the ThCr2Si2-type BaRh2As2(101) surface [I4/mmm, no. 139] (film thickness 11.5 Å) was studied in WC, where its E_vac − EF equals 3.73 eV.

Within r²SCAN+rVV10, MnAuCu6 [P-6m2, no. 187] (remark: not the ground state) is found to have a density of states within about 0.4 eV of the Fermi energy of 0.352 states/eV per atom, a spin polarization near the Fermi level of -10.32 % and a largest local spin magnetic moment μ_spin of 4.128 Bohr magnetons.

The neutral O vacancy (site 2 of 3) in trivanadium heptaoxide [Pmmn, no. 59] (40-atom host supercell) was studied in HISS, where its calculated E_gap (HOMO-LUMO) equals 1.542 eV.

Pd5Ni [P4/mmm, no. 123] was studied in PBEsol, where its average volume per atom equals 13.9 Å3/atom.

Within PBEsol, the YNb2O6(010) surface [C2/m, no. 12] (film thickness 7.6 Å) is found to have an IP of 3.69 eV.

Within PBEsol, RbLi2BrCl2 [Immm, no. 71] is found to have an average volume per atom of 23.8 Å3/atom.

Within SevenNet-0 (machine-learned potential), MnAl6Si2 [P-62m] is found to have a lowest ω_opt(Γ) (< 0 if imaginary) of 128.6 cm^-1.

the NiAl2(100) surface [C2/m, no. 12] (film thickness 6.4 Å) was studied in PBEsol, where its E_vac − EF equals 4.54 eV.

ordered Al0.125In0.125Ga0.75Te0.5Se0.5 [P1, no. 1] was studied in rev-vdW-DF2 (remark: doubtful: the gap is so narrow that the bands may be inverted), where its CBM effective mass equals 0.09 m_e.

Within SevenNet-0 (machine-learned potential), CaNiGe [P4/nmm, no. 129] is found to have an average volume per atom of 19.4 Å3/atom.

A neutral Zr vacancy in ScZrPd6 [P4/mmm] (32-atom cell) was studied in PBEsol (remark: doubtful), where its density of states within about 0.4 eV of the Fermi energy equals 0.730 states/eV per atom.

Within r2SCAN, the SrCa2Mg2Ga2(11-20) surface [R-3m, no. 166] (film thickness 7.3 Å) is found to have a calculated band gap of 0.00 eV.